Simulation summary

When Rh(100) surface under thermal ALD of Rh with [RhCl(CO)2]2 and N2H4 supplied in turn (doses: 10 Pa for 2 s then 100 Pa for 10 s, with 5 s purges) is calculated with a mean-field microkinetic model on optB88-vdW//rev-vdW-DF2 (worse than guessing on published processes) (remark: this model missed its lab check; depends on steps whose barriers are unknown; the model has no sink for the precursor's carbon, so any that stays limits growth; self-limited growth), the net per-cycle Rh growth at 100 °C is 1.5 atoms/nm² and the net per-cycle Rh growth at 200 °C is 2.1 atoms/nm².